Simulation summary

crystal  system  method  remark  oxygen-17 quadrupolar coupling C_Q [MHz]
amorphous InGaZnO<sub>4</sub> with a low mass density of 4.75 g cm⁻³  O atom (bonded to 1 In and 2 Zn; 2.32 Å from the defect) at interstitial H (charge +1; as a hydroxyl; nearest metals Zn at 2.4 Å, Ga at 2.5 Å, Zn at 2.7 Å, Zn at 3.3 Å and Zn at 3.3 Å)  LAK on r2SCAN geometries  such values missed their lab check; a learned potential made the glass; includes a lasting rearrangement of the glass  4.17